Simulation summary

When gaseous In(SiHClF)F2 is calculated with ωB97X-D3(BJ), the dipole moment is 3.82 D.
We ran ωB97M-V//ωB97X-D3(BJ) on gaseous Nb(O)Et2 (name: diethyloxoniobium) (remark: not checked against measurements) and found that its adiabatic IE is 6.42 eV.